Calculated properties

At the optB86b-vdW on r2SCAN geometries level, Ge on Al's site in NbAl3 (I4/mmm) (the lowest of the inequivalent sites, rich limits set by the pure elements or spontaneous vacancies, ignoring other compounds) (remark: not checked against measurements) shows a Ge impurity formation energy in the Nb-rich limit, referenced to bulk Ge of -0.17 eV and a Ge impurity formation energy in the Al-rich limit, referenced to bulk Ge of 0.39 eV.

According to DFT (r2SCAN), an Co atom inserted into amorphous Nb2O5 (Fermi level at mid-gap) (remark: not checked against measurements; a learned potential made the glass) has a q of the most stable charge state of 2 e.

According to ωB97M-V/SMD//B3LYP-D4, the aqueous cleavage of the Ti-O bond of Ti(OH)3-OTi(OH)3 (a cluster model of TiO2) by acid hydrolysis with H3O⁺ (1 further explicit water, etchant at 1 mol/L, hydrolysis) (remark: this method missed its lab check; includes the metal's uptake of water; the metal may hold too few waters; with so few waters the separated reactants lie too high, so the etchant seems too reactive; forms with a further bridge, which can be much lower, were left out) has an E_el(reactant complex) − E_el(separated reactants) of -98.4 kJ mol⁻¹, a ΔE_elec(TS, Ti–O cleavage) vs. separated reactants of -55.3 kJ mol⁻¹ and an electronic energy of the post-reactive complex measured from the reactants at infinite separation of -58.4 kJ mol⁻¹.

At the ωB97M-V/SMD//B3LYP-D4 level, the reaction of NH2OH, via its O atom, with the Ga2O3 cluster model Ga(OH)2(H2O)-OGa(OH)2(H2O) that breaks the Ga–O bond in aqueous solution (3 further explicit waters, etchant at 1 mol/L, a path on which the metal first binds the new group) (remark: this method missed its lab check; the change with temperature is unreliable; the metal has fewer neighbors than in many solids, so may react far more easily than its film; the metal may hold too few waters; ωB97M-V's barriers on metals are below measured ones; forms with a further bridge, which can be much lower, were left out) shows a ΔG‡ at 80 °C (maximum rise in G from the reactants or any prior minimum) of 30.7 kJ mol⁻¹ and a log10 of the pseudo-first-order Eyring rate constant per bond in s⁻¹ at 80 °C and 1 mol/L etchant of 8.3.

According to G0W0@ωB97X-D3(BJ)//ωB97X-D3(BJ), gaseous Rh(EtCp) (name: (ethylcyclopentadienyl)rhodium) (remark: not checked against measurements) has a vertical ionization energy from occupied level 13 (counted from the HOMO, degenerate levels as one) of 13.0 eV, a vertical ionization energy from occupied level 14 (counted from the HOMO, degenerate levels as one) of 13.5 eV, a vertical ionization energy from occupied level 15 (counted from the HOMO, degenerate levels as one) of 14.4 eV, a vertical ionization energy from occupied level 16 (counted from the HOMO, degenerate levels as one) of 15.3 eV, a vertical ionization energy from occupied level 17 (counted from the HOMO, degenerate levels as one) of 16.5 eV and a vertical ionization energy from occupied level 18 (counted from the HOMO, degenerate levels as one) of 17.4 eV.

At the rev-vdW-DF2//r2SCAN+rVV10 level, the etch step (*NH)SiF(CH3)2 + HF(g) + H2O(g) → *NH2 + H2O(g) + SiF2(CH3)2(g) (HF breaking the last Si-N back bond, with H2O as the proton's relay) on (101)-oriented α-cristobalite SiO2 with 4.9 single surface silanol groups per square nanometer (1.63 nm² cell) (remark: not checked against measurements) shows an energy of co-adsorption of both molecules prior to reaction (exothermic negative) of -1.35 eV, an E_rxn (non-interacting products minus non-interacting reactants) of -0.57 eV, an energy change on forming the adsorbed products from the separated reactants of -1.40 eV and a ΔE for desorbing both volatile reaction products of 0.82 eV.

At the PBEsol on rescaled r2SCAN geometries level, the bound F–vacancy pair, with the vacancy on the Ta site, in AlTa2C (P63/mmc, hexagonal) (remark: not checked against measurements) shows a base-10 logarithm of the number of vacancies per host atom needed to bind half of the fluorine atoms at 100 °C of -12.2, a base-10 logarithm of the number of vacancies per host atom needed to bind half of the fluorine atoms at 400 °C of -7.0 and a base-10 logarithm of the number of vacancies per host atom needed to bind half of the fluorine atoms at 800 °C of -4.5.

According to r2SCAN ΔSCF on r2SCAN+rVV10 geometries, a surface Ti atom (bonded to 5 O, and to N of the adsorbate; 0.7 Å below the adsorbate-free surface's top heavy atom; one of 2 alike) beside intact adsorbed SiMe2(NMe2)2 on bare, unpassivated (101) surface of the anatase polymorph of TiO2 (coverage 0.86 per nm²) (remark: its lab check passed, but had no case like this; its calibration, in a metal, may not carry over; less sure, as electrons probably drifted into a level that the hole pulls down; less sure for a transition metal in a compound) has a binding energy E_b of the titanium 2p3/2 level with respect to the vacuum level of the surface without adsorbates (calibrated to one measured line) of 463.29 eV.